r²SCAN run on amorphous 1:3:2 indium-gallium-zinc oxide, O atom (bonded to 2 In and 1 Ga; 2.83 Å from the defect) at interstitial H (charge -1; as a hydroxyl; nearest metals Zn at 2.4 Å, Zn at 2.5 Å, Zn at 2.8 Å, In at 2.9 Å and Ga at 2.9 Å) (remark: not checked against measurements; a learned potential made the glass; metals trap two of the electrons, and in HSE06 such forms are almost never as stable as charge +1; without the cell's charged background, about 0.2 eV higher per unit of positive charge; with the core hole its sign may differ) finished: initial-state O 1s binding-energy shift (relative to its element's mean in the defect-free film) = -0.15 eV, initial-state O 1s binding-energy shift (relative to the same atom without the defect) = -0.01 eV
a collision-limit estimate on ωB97M-V//PBE0-D3(BJ) run on the gas-phase reaction WCl4(NMe2)2 → WCl3(NMe2)2 + Cl (remark: not checked against measurements; unsure, as CCSD(T) disagrees) finished: log10 of an upper bound on the high-pressure rate constant in s⁻¹ (200 °C) = -7.8, log10 of an upper bound on the high-pressure rate constant in s⁻¹ (300 °C) = -3.4, log10 of an upper bound on the high-pressure rate constant in s⁻¹ (400 °C) = -0.4
r2SCAN+rVV10//rev-vdW-DF2 run on WO2* → WO* + O* on the Si-terminated tetragonal WSi2(112) surface (remark: the same calculation in rev-vdW-DF2 missed its lab check) finished: energy of the transition state relative to the gas-phase reactant = -4.86 eV
r²SCAN run on amorphous InZnO_x (In/Zn = 1/5), Zn atom (with a share of the trapped electrons; neighbours O at 1.91, 2.02 and 2.07 Å; nearest metal Zn at 2.58 Å; 1.79 Å from the defect) at an O vacancy (charge 0; the missing O was bonded to 1 In and 3 Zn; nearest metals Zn at 1.7 Å, Zn at 1.8 Å, Zn at 2.1 Å, In at 2.2 Å and Zn at 2.9 Å) (remark: a learned potential made the glass; it may ionize in a larger cell) finished: gain of s electrons in the atom's sphere (relative to the same atom without the defect) = 0.05
binary-encounter-Bethe (BEB) theory on Hartree-Fock orbitals with an ωB97M-V threshold run on gaseous B(CF3)2, name: bis(trifluoromethyl)boron (remark: not checked against measurements) finished: total electron-impact ionization cross section at 100 eV = 9.50 Å², total electron-impact ionization cross section at 200 eV = 8.96 Å², total electron-impact ionization cross section at 500 eV = 6.04 Å², total electron-impact ionization cross section at 1000 eV = 3.88 Å²
transition-state theory on HSE06-D3(BJ)//r2SCAN+rVV10 run on amorphous HfO2 with 6.7 OH per nm², HfCl4 adsorbed on a full inhibitor layer of butylphosphonic acid (bound by BuPO3H2 + OH* → PC4H10O3* + H2O; 3.3 per nm²), less one molecule per cell,, 1.19 nm² cell, gas at 10 Pa (remark: not checked against measurements; one patch of a glass that a learned potential made; with estimated vibrations) finished: log10 of the equilibrium fractional coverage by the intact molecule, ignoring reactions (250 °C) = 0.0
ωB97M-V//PBE0-D3(BJ) run on the gas-phase reaction Te(iPr)2 + NH3 → Te(iPr)(NH2) + C3H8 (remark: not checked against measurements) finished: reaction enthalpy at 298 K = 20.8 kJ/mol, Gibbs energy of reaction at 298 K and 1 bar = 13 kJ/mol, Gibbs energy of reaction at 500 K and 1 bar = 6 kJ/mol, Gibbs energy of reaction at 700 K and 1 bar = 0.0 kJ/mol
ωB97M-V//PBE0-D3(BJ) in PySCF run on gas-phase reaction SiCl4 + H2O → SiCl3(OH) + HCl finished: reaction enthalpy at 298 K = -21.0 kJ/mol
ωB97M-V/SMD//B3LYP-D4 with 12 explicit outer waters plus a DLPNO-CCSD(T) correction found without them run on NH3 binding to [Ir(NH3)5(H2O)]³⁺ in water (giving [Ir(NH3)6]³⁺ + H2O) (remark: the same calculation in ωB97M-V/SMD missed its lab check; the method's mean absolute error on like measurements is 2.3 log units) finished: log10 of the binding constant at 25 °C = 8.4
r²SCAN run on Ta-site La in amorphous Ta36Si14N50, average over sites (remark: not checked against measurements; a learned potential made the glass; only 1 site gave a value) finished: substitution energy (against bulk La and bulk Ta) = -1.01 eV
RPBE ΔSCF on r2SCAN+rVV10 geometries run on bare NiSi(010), in the setting Pnma, whose b is the shortest axis, surface Ni atom (bonded to 4 Si, and to C of the adsorbate; 0.3 Å above the adsorbate-free surface's top heavy atom) beside reacted Cr(CO)6 (split into C5CrO5 (on Ni and Si) and CO (on Ni)), coverage 0.89 per nm² (remark: its lab check passed, but had no case like this; the thin slab distorts; the surface is metastable, as it has a lower form; its calibration, in a metal, may not carry over; other products may be lower) finished: core-level Ni 2p3/2 binding energy (from the Fermi level, calibrated to one measured line) = 853.29 eV
r²SCAN run on V_O with NH added, near the amorphous SiO2/amorphous InGaZnO4 interface, 6.4 Å from interface 1 on the amorphous InGaZnO4 side (remark: one site in one model; a nearby site is lower; a lower state of another sort isn't counted; a lower structure may be missing; not checked against measurements) finished: binding energy (positive if bound) relative to a free NH radical (Fermi level at the CBM of amorphous InGaZnO4) = 4.37 eV